Task: estimate the r2SCAN meta-GGA result for Ag at the Σ19 (116) symmetric tilt grain boundary about [1-10] in bcc Mo (substituting on the most open Mo site, one solute atom per 0.61 nm²) (remark: this method missed its lab check).
Answer: segregation energy from a substitutional site in bulk Mo (negative if bound) -1.33 eV